According to r2SCAN meta-GGA, the Ta-Mn-Ni compound Ta₄MnNi (No. 97) has a minimum manganese–nickel bond distance d_min of 2.47 Å and a minimum tantalum–nickel bond distance d_min of 2.64 Å.
According to r2SCAN meta-GGA, Sc4SnGeC2 (P-6m2) has a minimum scandium–carbon bond distance d_min of 2.27 Å, a minimum scandium–germanium bond distance d_min of 2.94 Å and a minimum scandium–tin bond distance d_min of 3.18 Å.
According to r2SCAN meta-GGA, the Ti-Cu-Zn compound TiCu₆Zn₆ (No. 71) has a dNN(Cu–Cu) of 2.42 Å, a minimum copper–zinc bond distance d_min of 2.47 Å and a minimum titanium–zinc bond distance d_min of 2.84 Å.
According to r2SCAN meta-GGA, Ac₆SbO₁₂ (No. 148) has a minimum antimony–oxygen bond distance d_min of 2.04 Å and a minimum actinium–oxygen bond distance d_min of 2.43 Å.